DFT results

CCSD(T)//ωB97X-D3(BJ) predicts that the gas-phase dissociative ionization e⁻ + AlMe2(nBu) → AlMe2 + nBu⁺ (rearranged) + 2 e⁻ (remark: not checked against measurements) has a reaction threshold energy from thermochemistry at 0 K of 10.51 eV.

CCSD(T)//ωB97X-D3(BJ) predicts that the gas-phase ion-pair formation e⁻ + Ni(EtCp) → Ni⁺ + EtCp⁻ + e⁻ (remark: not checked against measurements) has a reaction threshold energy from thermochemistry at 0 K of 9.07 eV.